DFT (PBEsol) predicts that Cu5PO4Te (P4/nmm) (remark: doubtful) has a relative permittivity ε$_{r}$ (electronic contribution, averaged over directions) of 10.27 and a long-wavelength index of refraction (isotropic average) of 3.204.
HLE16 gives In2 Lu1 O6 Y1 (P$\bar{3}$m1) a relative permittivity ε$_{r}$ (electronic contribution, averaged over directions) of 3.527, a long-wavelength index of refraction (isotropic average) of 1.878 and an extraordinary minus ordinary refractive index of -0.017.
AK13 gives CaIn$_{2}$S$_{4}$ (calcium indium sulfide) (I422) a relative permittivity ε$_{r}$ (electronic contribution, averaged over directions) of 4.808, a long-wavelength index of refraction (isotropic average) of 2.193 and an extraordinary minus ordinary refractive index of 0.264.
DFT (PBEsol) gives Al3 Ga2 In1 N6 (P3m1) (-2.25% biaxial (0001) strain at constant perpendicular cell length) (remark: doubtful) a relative permittivity ε$_{r}$ (electronic contribution, averaged over directions) of 5.484 and a long-wavelength index of refraction (isotropic average) of 2.342.